First-principles data

According to RPBE on r2SCAN+rVV10 geometries, a Pca2_1-phase Hf0.5Zr0.5O2(001) slab between two ZrN(001) contacts held at the same potential (8 cation planes thick, ordered alloy, rock-salt ZrN strained to fit the film, abrupt single-domain model, polarization counted from cubic fluorite, polarized from bottom to top, with one O moved from the film's outermost layer into the electrode at the top interface, one per 53 Å², neutral cell) (remark: the same calculation in r2SCAN+rVV10 missed its lab check) has an energy to move that O into the electrode of 3.05 eV. At the HSE06 ΔSCF on r2SCAN+rVV10 geometries level, a surface Hf atom (bonded to 3 O, 4 F and H; 2.2 Å below the adsorbate-free surface's top heavy atom) beside intact adsorbed trisilylamine on HfO2(-111) (monoclinic, fluorinated, F coverage 18.3 nm⁻²) (surface concentration Γ = 0.76 nm⁻²) (remark: its lab check passed, but had no case like this; the surface is metastable, as it has a lower form; its calibration, in a metal, may not carry over; a bond of the surface opens; less sure, as electrons probably drifted into a level that the hole pulls down; less sure for a transition metal in a compound) shows a core-level Hf 4f7/2 binding energy (from the vacuum level of the adsorbate-free surface, calibrated to one measured line) of 24.72 eV. At the r²SCAN level, an O atom (bonded to 2 In and 1 Ga; 2.99 Å from the defect) at an O vacancy (charge +2; the missing O was bonded to 1 In, 1 Ga and 1 Zn; nearest metals Zn at 1.7 Å, Ga at 1.9 Å, In at 2.3 Å, Ga at 3.5 Å and Ga at 3.8 Å) in amorphous In-Ga-Zn oxide (In:Ga:Zn = 2:3:1) (remark: such values missed their lab check; a learned potential made the glass) shows a quadrupole coupling C_Q of ¹⁷O of 3.39 MHz and a field-gradient asymmetry η of 0.11. At the r²SCAN level, a Pb dopant on an In site in GaInZnO4 in R3m (modeled as ordered, charge state q = +1) shows a displacement of Pb from the lattice site of 0.02 Å.